formula, symmetry, method, result
CaAgZnGe2, "I-4m2, no. 119", r2SCAN, magnitude of the Ge quadrupole coupling constant 19.5 MHz; Ge NQR frequency ν_NQR (highest line) 3.24 MHz
CrTaO4, Cmmm, r2SCAN+U, magnitude of the Ta quadrupole coupling constant 1771 MHz; Ta NQR frequency ν_NQR (highest line) 340 MHz
Fe2CoGaN, P4/mmm, r2SCAN, magnitude of the N quadrupole coupling constant 0.479 MHz; N NQR frequency ν_NQR (highest line) 0.359 MHz
C13H18BrNO2, "P-1, no. 2", r2SCAN+rVV10, magnitude of the Br quadrupole coupling constant 555 MHz; Br NQR frequency ν_NQR (highest line) 278 MHz
Ba2MnIr3O12, R-3m, r2SCAN, magnitude of the Mn quadrupole coupling constant 5.56 MHz; Mn NQR frequency ν_NQR (highest line) 1.67 MHz
Y2HfNiCu2Al3, Amm2, r2SCAN, magnitude of the Cu quadrupole coupling constant 10.4 MHz; Cu NQR frequency ν_NQR (highest line) 5.20 MHz
ScPdIn2, "I4/mmm, no. 139", r2SCAN, magnitude of the Pd quadrupole coupling constant 31.6 MHz; Pd NQR frequency ν_NQR (highest line) 9.47 MHz
Zr2TiNi, P4mm, r2SCAN, magnitude of the Ni quadrupole coupling constant 8.26 MHz; Ni NQR frequency ν_NQR (highest line) 4.13 MHz